Computed values

r²SCAN+rVV10 run on hydrogenated a-SiCN containing 39 atom % H (Si36N22C28H54 supercell), reaction Si-N + H2S → Si-SH + H-N of one molecule with one Si-N bond, at one 1.77 Å bond picked for a low transition state, with the attacked Si bonded to 2 N and 2 C, and the leaving N to 1 H and 2 Si at angles of 116° and 118° to the bond, with the molecule beside it, before it reacts (remark: the glass is a bond-switching model) finished: atoms-in-molecules (AIM) charge on the Si undergoing attack = 2.87 e, net atomic charge of the leaving N from Bader analysis = -1.92 e, Bader charge q of the S from the incoming molecule = -0.01 e, net atomic charge of the transferred H from Bader analysis = 0.04 e
r²SCAN+rVV10 run on hydrogenated amorphous silicon carbide (SiC:H) with 42% H (modelled as Si40C44H60), reaction Si-C + H2 → Si-H + H-C of one molecule with one Si-C bond, at one 1.89 Å bond picked as typical, with the attacked Si bonded to 4 C, and the leaving C to 2 H and 2 Si at angles of 105°, 107° and 115° to the bond, in the product (remark: the glass is a bond-switching model) finished: atoms-in-molecules (AIM) charge on the Si undergoing attack = 2.73 e, net atomic charge of the leaving C from Bader analysis = -0.76 e, AIM charge on the attacking hydrogen atom from the reactant molecule = -0.67 e, net atomic charge of the transferred H from Bader analysis = 0.03 e